DFT results

We ran r2SCAN-D4//ωB97X-D3(BJ) (ωB97X-V for some structures) on the gas-phase reaction Ru(C6H6) + Si(OH)(NH2)3 → RuH(OSi(NH2)3)(C6H6) (second reactant: a molecular model of a silanol on nitride; surface modeled: silicon nitride) (remark: not checked against measurements; another of the model's groups binds in the highest saddle, which may lie too low) and found that its activation enthalpy at 298 K (from separated reactants, singlet path) is -99.0 kJ/mol.
We ran r2SCAN+rVV10 on antipolar orthorhombic (Pbca) ZrO2 with Ti on 6.25% of the cation sites (clamped to the polar phase's (001) plane at +3% biaxial strain, in its own lowest orientation, one quasi-random Zr30Ti2O64 cell) and found that its mean Bader charge of Ti is 2.34 e, its mean Bader charge of Zr is 2.69 e and its mean Bader charge of O is -1.33 e.
When the conversion of H$_2$O$_2$ and Si(GeH$_3$)$_3$(OSiH$_3$) to H$_2$O and Si(GeH$_3$)$_2$(OGeH$_3$)(OSiH$_3$) in an aqueous medium (1 M undissociated species in pure water, implicit solvent only) is calculated with LC-ωPBE-D3(BJ)/SMD//B3LYP-D4 (remark: checked against only a few measurements), the Gibbs energy of reaction at 25 °C is -440.1 kJ/mol.
When the bcc Mo(110) / 7 atomic planes of hcp Ti(0001) / bcc Mo(110) junction (listed from the bottom up, matched at 15:14:15 surface cells, strained by up to 0.9%, close-packed rows parallel) is calculated with LAK + Landauer transport (remark: the same calculation in r2SCAN missed its lab check on sharp joins of pure metals; an idealized interface), the specific resistance is 4.15 fΩ m², the mean electron reflection probability is 82.0 % and the Landauer conductance per area is 0.1977 ×10¹⁵ S/m².
We ran DFT (r2SCAN) on an iron atom occupying a gallium lattice site in beta-gallium oxide in C2/m (gallium site having 6 oxygen neighbours, mean distance 2.00 Å, excess of spin-up over spin-down worth 5 μB at charge 0 and 4 μB at charge -1) (remark: one charge would lose its carrier to a band; this level is far from its measurements; such values missed their lab check) and found that its relaxation energy (charge 0, from the geometry of charge -1) is 0.76 eV, its Huang Rhys factor (charge 0, from the geometry of charge -1) is 13, its effective phonon energy (charge 0, along the 0/-1 configuration coordinate) is 50 meV and its effective phonon energy (charge -1, along the 0/-1 configuration coordinate) is 39 meV.
When a regular Al-O bond near the interface of Al2O3 on GaN(0001) (1.6 Å into the amorphous Al2O3 from interface 1, the Ga face, (0001), of GaN against Al2O3, total charge 0, reaction: Al-O + H2O → Al-OH + H-O) is calculated with RPBE (remark: one path at one site in one model; the bonds that change differ from those named; a higher saddle may be missing; more than one step, with one saddle converged; not checked against measurements), the energy of the transition state relative to the neutral site alone and H2O in the gas is 2.29 eV.
When the gas-phase dissociative ionization e⁻ + BCl2(NEt2) → BCl(NEt2) + Cl⁺ + 2 e⁻ is calculated with PBE0-D3(BJ)//ωB97X-D3(BJ) (remark: not checked against measurements), the thermochemical threshold energy at 0 K is 18.07 eV.
We ran rev-vdW-DF2 on H loss from adsorbed CH$_2$CH to give CH$_2$C* and H* on β-Mo$_2$N(001) with Mo/N termination (remark: this method missed its lab check) and found that its activation barrier from the adsorbed reactant is 0.10 eV.
When the gas-phase reaction In(OiPr)3 + H2O → In(OH)(OiPr)2 + iPrOH is calculated with PBE0-D3(BJ), the magnitude of the transition state's imaginary frequency is 911 cm-1, the O-H distance in the transition state (breaking bond) is 1.205 Å, the In-O distance in the transition state (breaking bond) is 2.143 Å, the O-H distance in the transition state (forming bond) is 1.228 Å and the In-O distance in the transition state (forming bond) is 2.171 Å.
We ran DFT (r2SCAN) on the asymmetric 33.6° grain boundary (-2 -13 5)/(-3 -3 2) (Σ33) in bcc W and found that its excess volume per area is 0.30 Å and its shortest W-W distance is 2.54 Å.
We ran r2SCAN+rVV10 on S on Ge's site in free-standing monolayer GeS (puckered) (remark: the same atoms are lower as another defect; such values missed their lab check) and found that its transition level above valence band (+1/0) is -0.12 eV, its transition level below conduction band (+1/0) is 2.10 eV and its transition level relative to the vacuum level (+1/0) is -5.46 eV.
We ran optB88-vdW//r2SCAN+rVV10 on the reaction O-H* + Mo(PhEt)2 → O-Mo(PhEt)(PhEt·H)* (Mo(PhEt)2 = bis(ethylbenzene)molybdenum) on amorphous Al$_2$O$_3$ with 7.2×10¹⁴ OH/cm² (slab cell with a surface area of 2.22 nm²) (remark: not checked against measurements; one patch of a glass that a learned potential made; other bonds change too; the slab has a lower form) and found that its reaction energy (from the separated reactants to the adsorbed products, with the surface annealed) is -1.31 eV.
When the reaction SiClI3* → SiClI2* + I* on Si-terminated ZrSi2(021) (axes c < a < b) is calculated with r2SCAN+rVV10//rev-vdW-DF2 (remark: the same calculation in rev-vdW-DF2 missed its lab check; the path may rise further; only an estimate, as no saddle converged; the top lies below the separated reactants or products), the activation barrier from the adsorbed reactant is -0.10 eV and the energy of the transition state relative to the gas-phase reactant is -0.77 eV.
When yttrium and tantalum co-doped o-HfO$_2$ (Pbcn), dopant contents 6.25% Y and 6.25% Ta of cation sites (relaxed lattice parameters and positions (zero stress), one Hf$_{28}$Y$_2$Ta$_2$O$_{64}$ SQS, no configurational averaging) is calculated with DFT (r2SCAN) (remark: not checked against measurements), the shortest edge of the pseudocubic cell is 4.919 Å, the middle edge of the pseudocubic cell is 5.230 Å and the longest edge of the pseudocubic cell is 5.748 Å.
We ran ωB97M-V//ωB97X-D3(BJ) on the gas-phase dissociative ionization e⁻ + AlMe3 → AlMe2⁺ + CH3 + 2 e⁻ (remark: not checked against measurements) and found that its thermochemical threshold energy at 0 K is 9.62 eV.
When the •Ga≡N3 defect near the HfO$_2$/GaN(0001) interface (Ga-face GaN(0001)/HfO$_2$, interface no. 1, 0.7 Å on the GaN side) is calculated with hybrid DFT (HSE06) (remark: one site in one model; shallow levels aren't counted), the stable charge with the Fermi level at the VBM of GaN is 1 e and the stable charge with the Fermi level at the CBM of GaN is 0.00 e.
We ran rev-vdW-DF2 on r2SCAN+rVV10 geometries on one H2 molecule in a-HfSiO$_4$ (lowest-energy site in one cell, centered 3.12 Å from the nearest atom of the pristine glass, shortest contact H–O 2.76 Å) (remark: not checked against measurements; a learned potential made the glass) and found that its solution energy (from the free gas, negative if bound) is -0.17 eV.
When an O atom (bonded to 3 In and 1 Ga; 3.91 Å from the defect) at an O vacancy (charge +2; the missing O was bonded to 2 In and 1 Ga; nearest metals Ga at 2.1 Å, In at 2.5 Å, In at 2.5 Å, Ga at 2.6 Å and Ga at 3.3 Å) in amorphous InGaZnO$_4$ is calculated with LAK on r2SCAN geometries (remark: such values missed their lab check; a learned potential made the glass), the quadrupole coupling C_Q of ¹⁷O is -1.29 MHz.
We ran scalar-relativistic PBE0 on a single gas-phase pair of neutral N and Se atoms (lowest electronic state found, relative to the separated-atom limit) (remark: not checked against measurements) and found that its interaction energy (0.4 Å apart) is 954.6 eV, its interaction energy (0.45 Å apart) is 682.9 eV, its interaction energy (0.5 Å apart) is 500.6 eV, its interaction energy (0.6 Å apart) is 286.6 eV, its interaction energy (0.7 Å apart) is 173.9 eV and its interaction energy (0.8 Å apart) is 106.3 eV.
When a chlorine atom occupying a carbon lattice site in 4H-silicon carbide (at the h site of C, total magnetic moment 0 μ_B for q = +3 and 1 μ_B for q = +2, metastable configuration for q = +3) is calculated with DD-r2SCAN, the mass-weighted displacement ΔQ between the charge states (+3/+2) is 1.43 amu^½ Å and the largest displacement of an atom between the charge states (+3/+2) is 0.25 Å.
When a single gas-phase pair of neutral O and S atoms (lowest electronic state found, relative to the separated-atom limit) is calculated with scalar-relativistic r2SCAN (remark: not checked against measurements), the interaction energy (0.8 Å apart) is 65.99 eV, the interaction energy (0.9 Å apart) is 32.69 eV, the interaction energy (1 Å apart) is 13.99 eV, the interaction energy (1.1 Å apart) is 3.708 eV, the interaction energy (1.2 Å apart) is -1.744 eV and the interaction energy (1.3 Å apart) is -4.432 eV.
We ran scalar-relativistic Hartree-Fock on a single gas-phase pair of neutral H and Sb atoms (lowest electronic state found, relative to the separated-atom limit) (remark: not checked against measurements) and found that its interaction energy (0.05 Å apart) is 9521.8 eV, its interaction energy (0.07 Å apart) is 5944.3 eV, its interaction energy (0.1 Å apart) is 3452.3 eV, its interaction energy (0.125 Å apart) is 2387.1 eV, its interaction energy (0.15 Å apart) is 1741.4 eV and its interaction energy (0.2 Å apart) is 1039.2 eV.
We ran PBEsol ΔSCF on r2SCAN+rVV10 geometries on an F atom (in C5HF6O2; bonded to C; one of 6 alike) of reacted hexafluoroacetylacetone (enol) (split into C5HF6O2 (on Hf) and H (on O)) on amorphous HfO2 with 6.7 OH per nm² (coverage 0.84 per nm²) (remark: not checked against measurements; one small patch, and a learned potential made the glass; other products may be lower) and found that its core-level F 1s binding-energy shift (relative to F bonded to C in gaseous Hhfac, 1.34 Å from its heavy neighbour) is -1.96 eV.
When polar orthorhombic (Pca21) Hf$_{0.5}$Zr$_{0.5}$O$_2$ with Y on 12.5% of the cation sites and compensating vacancies on 3.12% of the O sites ((111) thin film under 0% biaxial strain, one quasirandom Hf$_{14}$Zr$_{14}$Y$_4$O$_{62}$ supercell) is calculated with r2SCAN+rVV10 (remark: not checked against measurements), the lattice constant a is 5.248 Å, the lattice constant b is 5.086 Å and the lattice constant c is 5.134 Å.
We ran r2SCAN with HSE06 band edges on interstitial Fe in BN in F-43m (with the pure elements as reservoirs) (remark: a lower state may be missing; not checked against measurements) and found that its formation energy with Fermi level in mid gap is 12.96 eV and its most stable charge with Fermi level in mid gap is 1 e.
When the band of the antisymmetric deformation of CH3 bonded to C (2 modes per cell) at the reacting site after the step O-H* + Si(nPr)Cl3 → O-Si(nPr)Cl2* + HCl on a-SiO$_2$ surface at a coverage of 4.1 OH/nm² (A$_{cell}$ = 1.5 nm²) is calculated with r2SCAN+rVV10 (remark: such values missed their lab check in r2SCAN+rVV10; one small patch, and a learned potential made the glass; the product may have lower forms), the harmonic wavenumber of the band's lowest mode is 1488 cm-1 and the harmonic wavenumber of the band's highest mode is 1495 cm-1.
When Ru substituting for Ni at the (110) twin boundary in MnP-type NiSi (2.94 solute atoms per nm²) is calculated with LAK + Landauer transport (remark: the same calculation in r2SCAN missed its lab check on pure metals' clean boundaries; may not be converged), the specific resistance added to the clean boundary's is 0.61 fΩ m², the specific resistance is 1.80 fΩ m², the mean electron reflection probability is 51.8 % and the Landauer conductance per area is 0.2887 ×10¹⁵ S/m².
We ran hybrid DFT (HSE06) on polar orthorhombic (Pca21) ZrO$_2$ with Bi on 18.8% of the cation sites and compensating vacancies on 4.69% of the O sites (cell and ions relaxed to zero stress, single Zr$_{26}$Bi$_6$O$_{61}$ SQS cell, single-domain state, 1 along the long axis, 3 along P measured from the fluorite phase) (remark: not checked against measurements; a more distorted form of the stress-free polar phase is lower) and found that its piezoelectric constant e33 is -0.95 C/m², its piezoelectric constant e31 is -2.23 C/m², its piezoelectric constant e32 is -2.55 C/m², its piezoelectric constant e15 is -0.38 C/m² and its piezoelectric constant e24 is 0.05 C/m².
When Co_5 cluster supported on a WSe$_2$ monolayer (minimum-energy configuration found, non-reacted with the surface) is calculated with DFT (PBEsol) (remark: the same calculation in r2SCAN+rVV10 missed its lab check; rests on an intact structure that is metastable against reacting with the surface), the binding energy per atom against isolated adatoms (positive if bound) is 0.73 eV, the energy to detach one atom as an isolated adatom is 0.80 eV, the energy per atom relative to the bulk metal is 2.39 eV, the binding energy per atom against free atoms (positive if bound) is 3.43 eV and the energy to split into adsorbed clusters of 3 and 2 atoms is 1.49 eV.
When a niobium atom occupying a silicon lattice site in zinc-blende Si$_{0.5}$Ge$_{0.5}$ (ordered alloy, total magnetic moment 1 μB for q = 0 and 2 μB for q = -1) is calculated with DFT (r2SCAN) (remark: such barriers missed their lab check, and real ones can be far lower), the classical capture barrier from the configuration-coordinate curves (electron capture at charge 0) is 2.03 eV, the Marcus capture barrier (electron capture at charge 0) is 2.14 eV, the classical capture barrier from the configuration-coordinate curves (hole capture at charge -1) is 0.47 eV and the Marcus capture barrier (hole capture at charge -1) is 0.41 eV.
We ran transition-state theory on optB88-vdW//r2SCAN+rVV10 on the reaction Hf(OtBu)4 → Hf(OtBu)3* + OtBu* (Hf(OtBu)4 = tetrakis(tert-butoxo)hafnium) at a full inhibitor layer of aniline (bound by aniline → C6H6N* + ½ H2; 5.4 per nm²), less one molecule per cell, on bare Cu(111) slab (1.48 nm² periodic slab, gas held at 10 Pa) (remark: not checked against measurements; a surface atom is drawn up, over an unknown barrier; from a constrained structure, not a true saddle; the inhibitors move aside, over an unknown barrier; with estimated vibrations) and found that its log10 of the rate constant of the reaction from the adsorbed state in s⁻¹ (250 °C) is -26.0.
When the gas-phase ion-pair formation e⁻ + Si2HCl5 → Si(SiCl3)Cl2⁺ + H⁻ + e⁻ (parent molecule: pentachlorodisilane) is calculated with r2SCAN-D4//ωB97X-D3(BJ) (remark: not checked against measurements), the thermochemical threshold energy at 0 K is 10.49 eV.